| formula | symmetry | method | ΔE(VB1–VB2) [eV] |
|---|---|---|---|
| NbAsO4 | P21 | r²SCAN | 0.00 |
| AgCuZrTe3 | C2/m | r2SCAN+rVV10 | 0.15 |